At the r2SCAN+rVV10 level, the band of the Ru-O stretch of OH bonded to Ru (one mode per cell) at the reacting site after the step O-Ru(C5H5)* + H2O → O-Ru(OH)* + CpH (earlier: RuCp2 binds at O-H and loses Cp as CpH) on hydroxylated α-cristobalite SiO₂(101) (single silanols, 4.9 OH/nm²) (1.6 nm² cell) (remark: such values missed their lab check in r2SCAN+rVV10; the product may have lower forms; less sure, as it couples to atoms that were held) shows a harmonic wavenumber of 606 cm-1 and a harmonic wavenumber with D in place of H of 583 cm-1.